First-principles data

When the reaction H2O* + O* → 2 OH* on Ni-terminated δ-Ni2Si(100) (axes b < a < c) precovered with 15.3 Si per nm² (surface cell area 1.05 nm²) is calculated with optB88-vdW//rev-vdW-DF2 (remark: the same calculation in rev-vdW-DF2 missed its lab check on clean surfaces' barriers; the top lies below the separated reactants or products), the reverse barrier height, Eb,rev, from products at infinite separation on the surface is 0.15 eV and the ETS(covered) − ETS(clean), both relative to the gas phase is -1.54 eV.

When the surface reaction SiH₃CH₃* → SiH₂CH₃* + H* on CoSi (100), Co/Si-terminated, carrying 1.9 EtCp per nm² beforehand (surface cell area 1.56 nm²) is calculated with r2SCAN+rVV10//rev-vdW-DF2 (remark: the same calculation in rev-vdW-DF2 missed its lab check on clean surfaces' barriers; the slab's lower magnetic state isn't used), the reverse barrier height, Eb,rev, from products at infinite separation on the surface is 0.52 eV and the apparent activation barrier, referenced to the gas-phase reactant is -1.20 eV.

We ran RPBE//rev-vdW-DF2 on the decomposition of adsorbed SiH₂Cl₂ to adsorbed SiH₂Cl and adsorbed Cl on silicon-terminated Mo₃Si(110) with 8.9 preadsorbed silicon atoms per square nanometer (surface cell area 1.35 nm²) and found that its reverse barrier height, Eb,rev, from products at infinite separation on the surface is 1.30 eV and its apparent activation barrier, referenced to the gas-phase reactant is 0.95 eV.

When the reaction CO2* → CO* + O* on Si-terminated tetragonal MoSi2(112) precovered with 9.7 CO per nm² (1.24 nm² cell) is calculated with r2SCAN+rVV10//rev-vdW-DF2 (remark: the same calculation in rev-vdW-DF2 missed its lab check on clean surfaces' barriers; the surface itself rearranges; the layer rearranges into a lower form than its reference; an adsorbed state may be short-lived; the layer has a lower arrangement that the search missed; the layer rearranges into a higher form than its reference, and a lower one may exist; may include a further rebuilding of the surface; the products may have a lower form, or attract; the top lies below the separated reactants or products), the reverse barrier height, Eb,rev, from products at infinite separation on the surface is -0.13 eV.

When the reaction SiCl* → Cl* + Si* on Si-terminated tetragonal WSi2(112) precovered with 12.1 O per nm² (surface cell area 1.24 nm²) is calculated with r2SCAN+rVV10//rev-vdW-DF2 (remark: the same calculation in rev-vdW-DF2 missed its lab check on clean surfaces' barriers; the surface itself rearranges; the layer rearranges into a higher form than its reference, and a lower one may exist; the barrier may be far too high, as the path may not begin at the reactant's lowest pose; the saddle has no imaginary mode on a rigid slab; may include a further rebuilding of the surface; the products may have a lower form, or attract), the reverse barrier height, Eb,rev, from products at infinite separation on the surface is 1.22 eV.

When the reaction SiH3CH3* → CH3* + SiH3* on Ru/Si-terminated CsCl-type RuSi(110) precovered with 14.4 Si per nm² (0.97 nm² cell) is calculated with rev-vdW-DF2 (remark: this method missed its lab check on clean surfaces' barriers; the surface itself rearranges; the layer rearranges into a higher form than its reference, and a lower one may exist), the reverse barrier height, Eb,rev, from products at infinite separation on the surface is 2.45 eV.

When the reaction Si2H6* + Cl* → SiH3SiH2* + HCl* on Si-terminated CoSi2(111) precovered with 9.0 Cl per nm² (1.12 nm² cell) is calculated with rev-vdW-DF2 (remark: this method missed its lab check on clean surfaces' barriers; the surface itself rearranges; the layer rearranges into a higher form than its reference, and a lower one may exist; an adsorbed state may be short-lived; the barrier may be too high, as the path starts above the reactants' lowest state; may include a further rebuilding of the surface), the reverse barrier height, Eb,rev, from products at infinite separation on the surface is 1.58 eV.

When the elementary step H₂O₂* → OOH* + H* on PF₃-covered Rh(111) with 3.0 preadsorbed PF₃ per nm² (surface cell area 1.01 nm²) is calculated with rev-vdW-DF2 (remark: this method missed its lab check on clean surfaces' barriers; an adsorbed state may be short-lived; only an estimate, as no saddle converged; further bonds break past the saddle), the reverse barrier height, Eb,rev, from products at infinite separation on the surface is 0.68 eV.